When a single O atom inserted into amorphous Ta50Si20N30 (single supercell, lowest-energy position, d(Ta) = 2.09, 2.11, 2.15, 2.20 Å) is calculated with DFT-r2SCAN (remark: a most stable site has a host atom moved to another place, and a lower one may have been missed; a learned potential made the glass), the Bader charge of O is -1.32 e, the rough partial volume of O is 1.3 Å³ and the largest displacement of a host atom (one of N) is 4.55 Å.
When a C atom (in C12H10Co2O6; bonded to H, 2 C and 2 Co) of reacted dicobalt hexacarbonyl tert-butylacetylene (rearranged) on clean (10-10) surface of AlN (adsorbed at a surface density of 0.59 × 10¹⁴ per cm²) is calculated with HSE06 ΔSCF on r2SCAN+rVV10 geometries (remark: its lab check passed, but had no case like this; other products may be lower; less sure, as electrons probably drifted into a level that the hole pulls down), the core-level C 1s binding energy (from the vacuum level of the adsorbate-free surface, calibrated to one measured line) is 290.38 eV.
We ran RPBE on Ga diffusion within the Σ5 symmetric tilt grain boundary with (210) boundary plane and [001] tilt axis in fcc Rh (remark: the same calculation in r2SCAN missed its lab check) and found that its segregation energy from its most stable site in bulk Rh (negative if bound) is -0.43 eV.
When a Ga dangling bond (backed by three N) with added Br near the interface of SiO2 on the polar faces of GaN (0.7 Å into the GaN from interface 1, the Ga face, (0001), of GaN against SiO2) is calculated with DFT-HSE06 (remark: one site in one model; the passivant also bonds to other atoms), the net spin moment (charge state +2) is 0.00 μB, the length of the Br atom's shortest bond, to O (charge state +2) is 2.026 Å and the intrinsic atomic orbital (IAO) charge of the Br atom (charge state +2) is 0.65 e.
When rock-salt-structured CaO with Ca-site Mg substitution (4 in 16 f.u.) (SQS, no configurational averaging, zero stress, space group: Cm) is calculated with DFT (LDA) (remark: not checked against measurements), the calculated band gap is 3.81 eV.
When a surface Pt atom (bonded to 9 Pt, and to N of the adsorbate; 0.2 Å above the adsorbate-free surface's top heavy atom; one of 2 alike) beside intact adsorbed SiMe2(NMe2)2 on adsorbate-free Pt (111) facet (adsorbed at a surface density of 0.94 × 10¹⁴ per cm²) is calculated with r2SCAN+rVV10, the shortest bond length Pt-Pt is 2.80 Å, the longest bond length Pt-Pt is 2.90 Å and the bond length Pt-N (to the adsorbate) is 2.24 Å.
We ran r2SCAN on HSE06 geometries on an Ir-for-Ti substitution in antiferrodistortive SrTiO3 (charge +2, spin 3/2, about C1 symmetry, nucleus: O with 1 Ir at 1.89 Å, 1 Ti at 2.13 Å and 2 Sr at 2.72 to 2.76 Å, 1.89 Å from the atom with the most spin) (remark: some of the distortion may be the host's own) and found that its quadrupole coupling eQVzz/h of ¹⁷O is -4.87 MHz and its net spin on the atom (in its Voronoi cell) is 0.239 electrons.
We ran r2SCAN with half a core hole on an O atom (neighbours Ga at 1.86 Å (which has 4 O), Zn at 2.06 Å (4 O), In at 2.12 Å (6 O), In at 2.23 Å (6 O)) in amorphous phase of In-Ga-Zn-O with 1:1:2 cation stoichiometry (defect-free quenched configuration #5, spectral broadening 1 eV, measured ZnO peak used as the energy calibration standard) (remark: such values missed their lab check; a learned potential made the glass) and found that its onset of the O K-edge absorption (where the cross-section reaches 0.25 Mb) is 532.55 eV, its centroid of the O K-edge absorption (over 528 to 548 eV) is 538.85 eV, its peak energy of the O K-edge absorption (1st of 2 peaks) is 535.0 eV and its peak energy of the O K-edge absorption (2nd of 2 peaks) is 537.9 eV.
When an Ag-for-Ga substitution in beta-Ga2O3 in C2/m, no. 12 (charge +1, spin 1/2, on the Ga site with 6 O at a mean 2.00 Å, about C1 symmetry, nucleus: O with 2 Ga at 1.85 to 1.95 Å and 1 Ag at 2.15 Å, with the most spin) is calculated with r2SCAN on HSE06 geometries (remark: in a test radical the isotropic part was over 25% off the all-electron value), the isotropic ¹⁷O hyperfine coupling a is -77.3 MHz and the axial ¹⁷O hyperfine coupling b (A∥ = a + 2b) is -50.9 MHz.
We ran r2SCAN+rVV10 on the reaction Si-O + HF → Si-F + H-O of one molecule with one Si-O bond in Y2Si2O7 (amorphous) (at one 1.65 Å bond picked for a low product, with the attacked Si bonded to 4 O, and the leaving O to 1 Si and 2 Y at angles of 92° and 122° to the bond, in the product) (remark: a learned potential made the glass; other bonds change too; the molecule falls apart with no barrier) and found that its Bader charge of the attacked Si is 3.22 e, its Bader charge of the leaving O is -1.37 e, its Bader charge of the molecule's F is -0.88 e and its Bader charge of the transferred H is 0.63 e.
We ran HSE06 on r2SCAN geometries on an H atom (neighbours Ga at 1.60 Å (which has 3 O), Zn at 1.93 Å (3 O); nearest O at 2.73 and 2.74 Å) at an O vacancy holding two H (charge 0; as two H on metals; the missing O was bonded to 2 Ga and 2 Zn; nearest metals Ga at 2.2 Å, Ga at 2.4 Å, Zn at 2.5 Å, Zn at 2.6 Å and Ga at 3.6 Å) in amorphous oxide of Ga and Zn in the atomic ratio 2:1 (remark: such values missed their lab check, which had only other elements; a learned potential made the glass) and found that its quadrupole coupling C_Q of ²H is 0.066 MHz and its field-gradient asymmetry η is 0.31.
When the V_Mo–C complex in Mo3Si in Pm-3n, no. 223 is calculated with RPBE on rescaled r2SCAN geometries (remark: not checked against measurements), the log10 of the vacancies per host atom needed to trap half of the C (100 °C) is -29.5, the log10 of the vacancies per host atom needed to trap half of the C (400 °C) is -16.7 and the log10 of the vacancies per host atom needed to trap half of the C (800 °C) is -10.8.
When a Zn atom (bonded to 4 O; 3.90 Å from the defect) at an O vacancy holding one H (charge +1; as H on metal; the missing O was bonded to 1 In and 3 Zn; nearest metals Zn at 1.9 Å, Zn at 2.3 Å, Zn at 2.5 Å, In at 2.8 Å and Zn at 3.8 Å) in amorphous In-Ga-Zn oxide (In:Ga:Zn = 2:1:2) is calculated with DFT-r2SCAN (remark: such values missed their lab check; a learned potential made the glass), the quadrupole coupling C_Q of ⁶⁷Zn is 15.3 MHz and the field-gradient asymmetry η is 0.60.
We ran TASK on r2SCAN geometries on S-doped GaAlAs2 (P-4m2, 3.12% of As sites substituted, 6.8×10²⁰ cm⁻³) (ordered alloy, periodic dopants in charge state q = 0, undoped lattice parameters from r2SCAN, w/o SOC) (remark: not checked against measurements; the sampled k-points may miss some valleys) and found that its Fermi level above the conduction band edge is 0.463 eV.
When the elementary step Al(C2H5)2(acac)(ads) → Al(C2H5)2(ads) + acac(ads) on NiAl(100) with Al termination (acac: acetylacetonate) is calculated with rev-vdW-DF2 (remark: this method missed its lab check; only an estimate, as no saddle converged), the activation barrier from the adsorbed reactant is 1.06 eV and the energy of the transition state relative to the gas-phase reactant is -2.16 eV.
When an interstitial Co atom in orthorhombic perovskite PbZrO3 in Pbam, no. 55 (under the most favourable growth conditions for the dopant, Δμ_Co = 0 eV relative to the elemental phase) is calculated with r2SCAN with HSE06 band edges (remark: a lower state may be missing; not converged with the cell's size; not checked against measurements), the formation energy with Fermi level at valence band top (charge -2) is 9.53 eV.
We ran ωB97X-D3(BJ) on gaseous TaH(O)Cp2 and found that its dipole moment is 3.89 D.
We ran PBEsol on HSE06 geometries on an Ag-for-Al substitution in alpha-Al2O3 in R-3c, no. 167 (charge +1, spin 1/2, about C1 symmetry, nucleus: O with 3 Al at 1.86 to 1.99 Å and 1 Ag at 1.96 Å, 1.96 Å from the atom with the most spin) and found that its isotropic ¹⁷O hyperfine coupling a is -8.92 MHz, its axial ¹⁷O hyperfine coupling b (A∥ = a + 2b) is -4.97 MHz, its quadrupole coupling eQVzz/h of ¹⁷O is -7.14 MHz and its net spin on the atom (in its Voronoi cell) is 0.026 electrons.
When a Mg atom (bonded to 2 C, and to 4 W of the surface) of intact adsorbed MgCp2 on adsorbate-free W (110) facet (adsorbed at a surface density of 0.88 × 10¹⁴ per cm²) is calculated with r2SCAN ΔSCF on r2SCAN+rVV10 geometries (remark: not checked against measurements; partly dissociated, with a bond stretched by over 18%), the core-level Mg 2p3/2 binding-energy shift (relative to Mg bonded to 10 C in gaseous MgCp2, after adding the adsorbate-free surface's work function) is -1.97 eV, the initial-state part of the Mg 2p3/2 shift (relative to Mg bonded to 10 C in gaseous MgCp2, after adding the adsorbate-free surface's work function) is 0.96 eV and the final-state (screening) part of the Mg 2p3/2 shift (relative to Mg bonded to 10 C in gaseous MgCp2, after adding the adsorbate-free surface's work function) is -2.93 eV.
When a single Ir adatom at an A step (with a square microfacet) of Hf(0001) is calculated with transition-state theory on RPBE with PBEsol's prefactor (remark: the same calculation in r2SCAN+rVV10 missed its lab check on barriers; the slab's magnetism may be an artefact; the prefactor is assumed, and may be tenfold off), the rate per path of descending the step by a hop (25 °C) is 0.0053 s⁻¹, the rate per path of descending the step by a hop (100 °C) is 4.8 s⁻¹, the rate per path of descending the step by a hop (250 °C) is 11000 s⁻¹ and the rate per path of descending the step by a hop (400 °C) is 840000 s⁻¹.
When the reaction F* + H* → HF(g) (recombinative desorption) at the two atoms of one dimer (Ge-F and Ge-H) on otherwise Cl-terminated Si(001)-(2×1) (calculated in a cell of 2.36 square nanometers) is calculated with r2SCAN+rVV10 (remark: its k-points omit Γ, so the gap may be too wide), the highest occupied level of the slab (before the step, relative to vacuum) is -6.39 eV, the lowest unoccupied level of the slab (before the step, relative to vacuum) is -4.54 eV and the highest occupied level of the slab (after the step, with any gaseous product gone, relative to vacuum) is -6.20 eV.
When a single C atom inserted into amorphous Ta75Si25 (ensemble average over cells, tunneling effects ignored) is calculated with RPBE + harmonic transition-state theory on rescaled r2SCAN geometries and vibrations (remark: not checked against measurements; the glass itself settled at a site, which makes this unsure; a most stable site has a host atom moved to another place, and a lower one may have been missed; for H in metallic glasses such barriers are mostly above the measured ones; a learned potential made the glass; may be off by several orders of magnitude), the log10 of the diffusivity in m²/s (25 °C) is -48.0, the log10 of the diffusivity in m²/s (100 °C) is -39.7 and the log10 of the diffusivity in m²/s (400 °C) is -24.9.
We ran RPBE on r2SCAN geometries on an Ir-for-vanadium substitution in V2AlC in P63/mmc, no. 194 (remark: not checked against measurements) and found that its solution energy (against bulk Ir and bulk V) is 1.37 eV.
When interstitial hydrogen in amorphous indium silicon oxide (In:Si = 5:1) (155-atom cell, configuration 3, Fermi energy at the conduction band edge, ½H2 reference) is calculated with DD-PBE0 (remark: a learned potential made the glass; the activation energy is too high, to judge by measurements on In-Ga-Zn oxides), the lowest formation energy plus long-range migration barrier (charge +1) is 0.54 eV.